Computed values

Crystal	Symmetry	Case	Functional	Remark	Result
CrRuPt2	P4/mmm	-	r2SCAN	-	field gradient Vzz (Ru) -1.46 ×10²¹ V/m²
Mg2NiRh5B2	P4/mbm	-	r2SCAN + SOC	-	magnetic anisotropy constant 0.74 MJ/m³; magnetic anisotropy energy 0.58 meV per magnetic atom
Ba2AlGeP	P21/m	-	r2SCAN+rVV10 and r2SCAN	-	electron polaron mass 0.56 m_e
Ti0.8Hf0.2O2/ML MoS2 interface	-	-	r2SCAN	a learned potential made the glass; this method failed its lab check	insulator density 4.379 g/cm³; insulator's optical permittivity 4.513
Ba4AuSn	C2/c	-	r2SCAN	-	field gradient Vzz (Au) 28.2 ×10²¹ V/m²; field gradient's asymmetry (Au) 0.56; quadrupole coupling size (Au) 373 MHz; highest NQR line (Au) 196 MHz; field gradient's asymmetry (Sn) 0.22
perovskite cesium calcium fluoride	-	sulfur incorporated on the fluorine sublattice, at the allowed chemical potentials that minimize its formation energy	r2SCAN with HSE06 band edges	further charges may be stable	formation energy with Fermi level at valence band top (charge +1) -0.71 eV
AuRh(SO4)2	C2/m	recoil-free γ-ray resonance absorption by gold-197	r2SCAN	-	quadrupole splitting (Au) -2.29 mm/s; field gradient Vzz (Au) -21.1 ×10²¹ V/m²; field gradient's asymmetry (Au) 0.36
Ra2MgPtO6	Fm-3m	-	HSE06	-	sizes of the largest moments within atomic spheres (Pt) 0.68 μB; sizes of the largest moments within atomic spheres (O) 0.19 μB
PtAuSbO6	C2/c	-	HSE06	-	calculated least direct gap 1.42 eV; calculated band gap with spin-orbit coupling 1.42 eV; calculated least direct gap with spin-orbit coupling 1.43 eV
Y5Te2	C2/c	-	r2SCAN+rVV10	-	states at the Fermi level 0.72 per eV per atom
ZrTi2In5	I4/mmm	-	r2SCAN	-	universal anisotropy index 0.15
zinc tantalate (ZnTa2O6)	P42/mnm	chlorine incorporated on the oxygen sublattice, 4f site at (0.31, 0.31, 0), at the chemical potential limit giving the lowest defect formation energy	r2SCAN with HSE06 band edges	further charges may be stable	formation energy with Fermi level in mid gap 0.87 eV
TiV6Sn6	P6/mmm	-	r2SCAN	-	mean Bader basin volume (Ti) 13.1 Å³; mean Bader basin volume (V) 12.6 Å³; mean Bader basin volume (Sn) 24.6 Å³
BaAg2SiSe4	I222	-	r2SCAN+rVV10	-	rms displacement along one axis at 298 K (Ag) 0.177 Å; rms displacement along one axis at 298 K (Ba) 0.118 Å; rms displacement along one axis at 298 K (Si) 0.102 Å; rms displacement along one axis at 298 K (Se) 0.115 Å
SrAs2S4	P1	-	r2SCAN+rVV10	-	rms displacement at 298 K (S, a) 0.135 Å; rms displacement at 298 K (S, b) 0.127 Å; rms displacement at 298 K (S, c) 0.148 Å
yttrium monochloride (YCl)	R-3m	-	r2SCAN+rVV10	-	energy of formation -1.83 eV/atom
TiGeO4	Cmmm	Al on Ti's site, in the growth that favours it most	r2SCAN with HSE06 band edges	-	formation energy with Fermi level in mid gap 0.63 eV
Fe8Co2Ga	C2/m	-	r2SCAN + SOC	-	orbital moments (spins along [1 0 0.85], Co) 0.072 μB
BiTeI/HfNCl bilayer	-	-	r2SCAN+rVV10 with HSE06 band edges	this method failed a lab check: barrier for holes	hole barrier from the lower sheet into the upper -1.178 eV
alphaII-vanadyl phosphate	-	molybdenum incorporated on the vanadium sublattice, at the allowed chemical potentials that minimize its formation energy	r2SCAN+rVV10 with HSE06 band edges	further charges may be stable	formation energy with Fermi level at valence band top (charge +1) -1.94 eV; formation energy with Fermi level at valence band top (charge 0) 0.24 eV
MnOF2	P-1	-	r2SCAN+U+rVV10	-	energy of formation -2.14 eV/atom
Y2CuAu	P21/m	-	r2SCAN	-	field gradient Vzz (Au) 20.9 ×10²¹ V/m²; field gradient's asymmetry (Au) 0.66
CdIn4P4Se	R3m	-	HSE06 + SOC	-	undoped conductivity over relaxation time (a, 600 K) 2.2e-05 ×10¹⁸ per Ω m s; undoped conductivity over relaxation time (c, 600 K) 1.9e-05 ×10¹⁸ per Ω m s
Zr3O3N2	Cmcm	C on O's site, site 4c at 0 0.75 0.25, in the growth that favours it most	r2SCAN with HSE06 band edges	further charges may be stable	formation energy with Fermi level at valence band top (charge +2) 0.04 eV